When the recoil ejection of Si from the surface of clean (100) surface of silicon with buckled dimers in a p(2×2) arrangement (kick 25° from the outward normal at a random open azimuth to the Si atom, which has 3 Si-Si bonds to the surface and is outermost, 1.18 nm² cell at 0 K) is calculated with r²SCAN molecular dynamics (remark: not checked against measurements), the estimated outward translational energy of the desorbed Si atom after a recoil of 9.555 eV is 0.23 eV and the estimated outward translational energy of the desorbed Si atom after a recoil of 10.12 eV is 0.95 eV.
We ran DFT-r2SCAN on a free-standing 3.1 nm thick (111) film of Cu (Fm-3m) (15 atomic layers) (remark: this method missed its lab check on elements' work functions) and found that its work function Φ is 4.83 eV.
We ran DFT-r2SCAN on substitutional zinc on the gallium site complexed with substitutional oxygen on the nitrogen site in wurtzite GaN (q = 0) (remark: such values missed their lab check) and found that its initial-state N 1s core-level binding-energy shift relative to the perfect crystal, averaged over 3 atoms 2.5 Å from the defect center is -0.40 eV, its initial-state N 1s core-level binding-energy shift relative to the perfect crystal, averaged over 2 atoms 3.8 Å from the defect center is 0.14 eV and its initial-state N 1s core-level binding-energy shift relative to the perfect crystal, averaged over 2 atoms 4.0 Å from the defect center is 0.12 eV.
When F⁻ formation from gas-phase XeF by electron attachment with loss of atomic Xe is calculated with r²SCAN-D4//ωB97X-D3(BJ) (remark: not checked against measurements), the Eth (thermochemical, 0 K) is -2.77 eV.
We ran DFT-r2SCAN on a Zn atom (bonded to 4 O; 3.33 Å from the defect) at an O vacancy holding two H (charge 0; as two H on metals; the missing O was bonded to 4 Zn; nearest metals Zn at 1.7 Å, Zn at 1.8 Å, Zn at 2.8 Å, Zn at 2.9 Å and Zn at 3.7 Å) in a-GaZnO (Ga:Zn = 1:5) (remark: such values missed their lab check; a learned potential made the glass) and found that its C_Q (e²qQ/h) of ⁶⁷Zn is 26.6 MHz and its asymmetry parameter η of the electric field gradient tensor is 0.80.
We ran transition-state theory on r²SCAN+rVV10 on HfCl4 adsorbed on a full inhibitor layer of iodoethane (bound by EtI → C2H4* + I* + ½ H2; 2.7 per nm²), less one molecule per cell, on bare tungsten(110) (surface cell area 1.48 nm²) (remark: not checked against measurements; the inhibitors move aside, over an unknown barrier; the reference layer relaxed to a lower form; with estimated vibrations) and found that its Arrhenius activation energy of molecular desorption at 250 °C is 1.90 eV, its log10 of the frequency factor for molecular desorption in s⁻¹ at 250 °C is 17.8, its decadic logarithm of the molecular desorption rate constant in s⁻¹ at 150 °C is -4.8, its decadic logarithm of the molecular desorption rate constant in s⁻¹ at 250 °C is -0.5 and its decadic logarithm of the molecular desorption rate constant in s⁻¹ at 350 °C is 2.4.
We ran r²SCAN+rVV10 on BaSnO3 (perovskite) ((001) film at +3% biaxial strain, space group Fmmm) (remark: not checked against measurements; its symmetry isn't settled) and found that its effective number of neighbours coordinating tin is 5.9, its largest Sn displacement magnitude u_max from ideal positions is 0.00 Å and its largest O displacement magnitude u_max from ideal positions is 0.06 Å.
We ran PBE0-D3(BJ) on r²SCAN+rVV10 geometries on the reaction Si-N + H2O → Si-OH + H-N of one molecule with one Si-N bond in Si2N2O glass (for one 1.88 Å Si–N bond chosen for its low-energy transition state, attacked Si coordinated by 4 N, leaving N by 3 Si, Si–N–Si angles 89° and 156° to that bond) (remark: a learned potential made the glass) and found that its calculated supercell bandgap at the Γ point prior to insertion of the molecule is 5.38 eV, its calculated cell bandgap at the Γ point with the molecule adjacent, prior to reaction is 5.65 eV, its calculated HOMO–LUMO gap of the transition-state cell at Γ is 5.63 eV and its calculated zone-centre energy gap of the cell at the product geometry is 5.67 eV.
We ran DFT-r2SCAN on an O atom (bonded to 3 Ga; 3.15 Å from the defect) at an O vacancy (charge +2; the missing O was bonded to 3 Ga; nearest metals Ga at 2.6 Å, Ga at 2.8 Å, Ga at 2.8 Å, Ga at 3.0 Å and Ga at 3.2 Å) in Ga2O3 in the amorphous phase (remark: not checked against measurements; a learned potential made the glass; without the cell's charged background, about 0.2 eV higher per unit of positive charge; with the core hole its sign may differ) and found that its O 1s BE shift (initial state only) vs. mean O BE of the defect-free film is 0.51 eV and its initial-state ΔBE(O 1s) vs. the same atom without the defect is -0.10 eV.
We ran B2GP-PLYP-D3(BJ)//ωB97X-D3(BJ) on the gas-phase ion-pair formation e⁻ + FeF(CO) → Fe(CO)⁺ + F⁻ + e⁻ (remark: not checked against measurements; spin-contaminated) and found that its Eth (thermochemical, 0 K) is 9.00 eV.
We ran rev-vdW-DF2 on adsorbed Al(CH3)3 on the aluminum-terminated (001) surface of θ-phase CuAl2 precovered by 8.2 chlorine atoms per square nanometer (supercell area of 1.46 nm²) (remark: this method missed its lab check on clean surfaces; the surface itself rearranges; it binds differently on the clean surface) and found that its adsorption energy difference from the bare surface (positive if weaker) is 0.32 eV.
We ran PBEsol on rescaled r²SCAN geometries on a free-standing 0.8 nm diameter [100] nanowire of TaAs (I41md, No. 109) (10-atom Ta5As5 repeat unit) and found that its g(EF), electronic density of states per atom at the Fermi level is 0.154 states/(eV atom).